Simulation summary

Q: What does PBEsol on rescaled r2SCAN geometries give for a free-standing 0.67 nm thick (0001) film of Re (P63/mmc) (3 atomic layers, 300 K, current along [11-20]) (remark: not checked against measurements)?
A: The ballistic conductance per width is 15.9 G₀/nm, the ballistic conductance per cross-sectional area is 1.85 ×10¹⁵ S/m², the ratio to the bulk's ballistic conductance per area is 1.60 and the ratio to the bulk's conductivity (at the same constant relaxation time) is 1.64.

Task: estimate the r²SCAN result for an In atom (bonded to 4 O; 3.02 Å from the defect) at an O vacancy holding two H (charge +2; as one H on metal and a hydroxyl; the missing O was bonded to 4 Zn; nearest metals Zn at 1.8 Å, Zn at 2.1 Å, Zn at 2.7 Å, Zn at 2.9 Å and Ga at 3.5 Å) in amorphous In-Ga-Zn oxide (In:Ga:Zn = 1:3:6) (remark: such values missed their lab check, which had only other elements; a learned potential made the glass; the sign means little, as η is near 1).
Answer: quadrupole coupling C_Q of ¹¹⁵In -303 MHz and field-gradient asymmetry η 0.93

Task: estimate the HSE06 on r2SCAN geometries result for a Ga atom (bonded to 5 O; 3.51 Å from the defect) at interstitial H (charge +1; as a hydroxyl; nearest metals Ga at 2.4 Å, Ga at 2.5 Å, Ga at 2.7 Å, Ga at 3.0 Å and Ga at 3.5 Å) in am-Ga2O3 (remark: such values missed their lab check; a learned potential made the glass; includes a lasting rearrangement of the glass).
Answer: quadrupole coupling C_Q of ⁷¹Ga 22.2 MHz

Q: What does r2SCAN with a full core hole give for an O atom (neighbours In at 2.01 Å (which has 5 O), In at 2.04 Å (5 O), In at 2.22 Å (6 O)) in amorphous indium-gallium oxide (1:1 In:Ga) (defect-free, quenched sample 7, 1 eV broadening, energy scale calibrated to ZnO's measured peak) (remark: not checked against measurements; a learned potential made the glass)?
A: The peak cross-section of the O K-edge absorption (1st of 4 peaks) is 0.83 Mb, the peak cross-section of the O K-edge absorption (2nd of 4 peaks) is 0.67 Mb, the peak cross-section of the O K-edge absorption (3rd of 4 peaks) is 0.71 Mb and the peak cross-section of the O K-edge absorption (4th of 4 peaks) is 0.45 Mb.

Task: estimate the HSE06 on r2SCAN+rVV10 geometries result for wurtzite-structure Al0.75Sc0.25N with 6.25% cation-site occupancy by zirconium and 2.08% charge-compensating metal-site vacancies ((0001) film at -3% biaxial strain, one quasi-random Al32Sc12Zr3N48 cell, uniform polarization reversal through the layered hexagonal structure) (remark: not checked against measurements).
Answer: switching barrier 384.1 meV per formula unit

Task: estimate the r²SCAN result for an In atom (bonded to 6 O; 3.64 Å from the defect) at interstitial H (charge +1; as a hydroxyl; nearest metals Zn at 2.4 Å, Zn at 2.5 Å, Zn at 2.6 Å, Zn at 2.7 Å and In at 2.7 Å) in amorphous indium-zinc oxide (1:2 In:Zn) (remark: such values missed their lab check, which had only other elements; a learned potential made the glass).
Answer: quadrupole coupling C_Q of ¹¹⁵In 96 MHz and field-gradient asymmetry η 0.54

Q: What does HSE06 on r2SCAN+rVV10 geometries give for perovskite BaZrO3 with 2 Hf for Zr in 8 formula units (one quasi-random cell, stress-free, space group Cmcm) (remark: not checked against measurements; its symmetry isn't settled)?
A: The computed band gap is 4.8 eV.

Task: estimate the r²SCAN result for carbon at the arsenic position complexed with oxygen at the arsenic position (CAs–OAs) in zinc-blende aluminum arsenide (charge 0, Cs symmetry, local vibrational mode: the 8th highest of 12 found about its light atoms, in a phonon gap) (remark: its lab check passed, but had no case like this; further local modes may be missing).
Answer: harmonic wavenumber 263 cm-1 and harmonic wavenumber (¹³C in place of ¹²C at the defect's C) 262 cm-1

Q: What does rev-vdW-DF2 on r2SCAN+rVV10 geometries give for the reaction Ge-O + NH3 → Ge-NH2 + H-O of one molecule with one Ge-O bond in amorphous GeO2 (mean over 3 typical bonds) (remark: the same calculation in r2SCAN+rVV10 missed its lab check on reaction energies; a learned potential made the glass; at some sites the attacked bond doesn't fully break; at some sites it includes a lasting rearrangement of the glass)?
A: The reaction energy (from the free gas and the empty glass, negative if favourable) is 0.10 eV.

Task: estimate the HSE06 ΔSCF on r2SCAN geometries result for an In atom (with a share of the trapped electrons; neighbours O at 2.13, 2.16, 2.41 and 2.50 Å; nearest metal In at 2.92 Å; 2.57 Å from the defect) at interstitial H (charge -1; as a hydroxyl; nearest metals Ga at 2.4 Å, Ga at 2.5 Å, In at 2.6 Å, Ga at 2.7 Å and In at 2.9 Å) in non-crystalline In–Ga–Zn oxide with [In]:[Ga]:[Zn] = 2:3:1 (remark: not checked against measurements; a learned potential made the glass; it may ionize in a larger cell; metals trap two of the electrons, and in HSE06 such forms are almost never as stable as charge +1; without the cell's charged background, about 0.2 eV higher per unit of positive charge).
Answer: core-level In 3d binding-energy shift (relative to its element's mean in the defect-free film) -0.68 eV

Q: What does HSE06+D3(BJ)//r2SCAN+rVV10 give for an isolated Re adatom on clean β-Si3N4(0001) (unreacted with the surface) (remark: the same calculation in r2SCAN+rVV10 missed its lab check; the surface is metastable, as it has a lower form)?
A: The binding energy against the free atom (positive if bound) is 5.69 eV.

Task: estimate the r2SCAN+rVV10 on r2SCAN geometries result for an additional Ta atom in F-doped silica glass (SiOF) with 7% F (charge +1, Fermi level at mid-gap, mean over cells' lowest sites) (remark: not checked against measurements; the glass is a bond-switching model).
Answer: solution energy (against bulk Ta) 3.74 eV and solution energy (against a free Ta atom) -4.56 eV